First-principles data

formula & system & method & remark & energy change from the stoichiometric interface (relative to O2 at 0 K, uncorrected) [eV per O added] \\
\hline
shorted metal-ferroelectric-metal structure of Pca2_1 Hf0.5Zr0.5O2(001) with O-terminated RuO2(100) as top and bottom electrodes & 8 cation planes thick, ordered alloy, rutile RuO2 strained to fit the film, abrupt single-domain model, polarization counted from cubic fluorite, with 1/2 O added for each outermost cation at its top interface, polarized toward the top interface & PBEsol with a finer k-mesh on r2SCAN+rVV10 geometries & not checked against measurements; the reference film became distorted at an interface; includes any change in the interface's reconstruction & -0.64 \\
shorted metal-ferroelectric-metal structure of Pca2_1 Hf0.5Zr0.5O2(001) with Ta-terminated TaN(111) as top and bottom electrodes & ordered-alloy film of 8 cation layers, rocksalt TaN strained to the film lattice, monodomain with sharp interfaces, P relative to cubic fluorite, 1/2 O added per outermost cation at the top interface, P directed toward the top electrode & RPBE on r2SCAN+rVV10 geometries & not checked against measurements; an electrode reconstructed; an electrode reconstructed in the reference capacitor; includes any change in the interface's reconstruction & -4.03 \\
a shorted capacitor of wurtzite AlN (0001) between Pt(111) electrodes & 8 cation planes thick, fcc Pt strained to fit the film, single domain, with 1/3 O added for each outermost cation at its top interface, polarized toward the top interface & RPBE on r2SCAN+rVV10 geometries & not checked against measurements; an electrode reconstructed; an interface reacted; an electrode reconstructed in the reference capacitor; includes any change in the interface's reconstruction & -1.08 \\